When Ti$_3$Sn (Pm$\bar{3}$m, #221) (under uniaxial strain of -0.5% in the [111] direction) is calculated with HSEsol (remark: doubtful), the mean Fermi velocity ⟨v$_F$⟩ is 2.203 10⁵ m/s. We ran DFT-HSE06 on L12 Ni$_3$Ge (Pm$\bar{3}$m, #221) (-4.5% (111) biaxial strain) and found that its mean Fermi velocity ⟨v$_F$⟩ is 2.425 10⁵ m/s, its energy relative to the unstrained structure is 65.45 meV atom⁻¹ and its average in-plane normal stress (+ tensile, − compressive) is -23.48 GPa.